Calculated properties

We ran GGA-PBEsol on Pb₂ZrTaO₆ (Fm3̄m) and found that its volume is 13.7 Å³/atom.